DFT results

We ran r²SCAN on Tl$_{3}$ZrF$_{7}$ (R3m) and found that its hole effective mass in the ab plane is 2.5 m0 and its c-axis hole effective mass is 8.3 m0.

We ran r2SCAN+rVV10 on RbPuBr6 (C2/m) and found that its effective hole mass parallel to b is 1.1 m0, its hole eff. mass (18° from a) is 1.1 m0 and its hole eff. mass (18° from ab-plane normal) is 1.7 m0.

We ran r2SCAN+U on BaFePuO$_{6}$ (P-31c) and found that its hole effective mass in the ab plane is 3.3 m0 and its c-axis hole effective mass is 5.9 m0.

We ran r²SCAN on Zn$_{2}$SiF$_{8}$ (C2/m) and found that its c-axis hole effective mass is 1.2 m0 and its a-axis hole effective mass is 15 m0.

When Na2Nb3F9 (C2/m) is calculated with r²SCAN, the effective hole mass parallel to b is 38 m0.

When LiEu(SO$_{4}$)$_{2}$ (P-4n2) is calculated with r²SCAN, the hole effective mass in the ab plane is 37 m0 and the c-axis hole effective mass is 15 m0.

We ran r²SCAN on ScHTe (P-6m2) and found that its hole effective mass in the ab plane is 0.11 m0 and its c-axis hole effective mass is 0.80 m0.

When LaIr$_{2}$O$_{6}$ (P-31m) is calculated with r²SCAN, the hole effective mass in the ab plane is 2.6 m0 and the c-axis hole effective mass is 8.1 m0.

We ran r²SCAN on Fr$_{2}$Li$_{3}$GaO$_{4}$ (Ibam) and found that its c-axis hole effective mass is 3.6 m0, its effective hole mass parallel to b is 5.8 m0 and its a-axis hole effective mass is 6.1 m0.

We ran r²SCAN on Eu$_{6}$UO$_{12}$ (R-3) and found that its hole effective mass in the ab plane is 6.5 m0 and its c-axis hole effective mass is 8.5 m0.

We ran r²SCAN on Tl$_{2}$MgF$_{8}$ (C2/m) and found that its hole eff. mass (18° from ab-plane normal) is 2.6 m0 and its hole eff. mass (18° from a) is 7.4 m0.

We ran r²SCAN on HgAu$_{2}$F$_{8}$ (P4/mcc) and found that its hole effective mass in the ab plane is 3.1 m0 and its c-axis hole effective mass is 4.8 m0.

We ran r²SCAN on BiAlO$_{3}$ (I4/mcm) and found that its hole effective mass in the ab plane is 1.6 m0 and its c-axis hole effective mass is 1.3 m0.

When Na2Pd(SeO4)2 (P-1) is calculated with r²SCAN, the hole eff. mass (14° from a) is 6.8 m0 and the effective mass of holes at 20° to the ac-plane normal is 24 m0.

We ran r2SCAN+rVV10 on KNaZrSe$_{3}$ (C2/c) and found that its effective mass of holes at an angle of 5° to [10−1] is 0.51 m0, its effective mass of holes at an angle of 4° to [101] is 1.1 m0 and its effective hole mass parallel to b is 1.2 m0.

We ran r²SCAN on NaBi$_{2}$IrO$_{6}$ (P2$_{1}$/c) and found that its hole eff. mass (4° from a) is 0.97 m0, its hole eff. mass (4° from ab-plane normal) is 2.6 m0 and its effective hole mass parallel to b is 3.8 m0.